First-principles data

[DFT-PBEsol] InAlO3 [P63/mmc], at 3 GPa: minimum optical phonon frequency ω_min at the Γ point (imaginary modes negative) = 92.75 cm^-1